First-principles data

compound; symmetry; method; remark; E_f [eV atom⁻¹]
Cd2Mn3O8; C2/m; PBE+U; -; -1.75
HfB12; Fm-3m; rSCAN; -; -0.21
Pb₂W; P6₂22; SevenNet-0 (machine-learned potential); doubtful: it relaxed to a cell whose proportions differ from the given one's by over 8%; 1.19
SnGeSe2; P4/nmm; rev-vdW-DF2; -; -0.17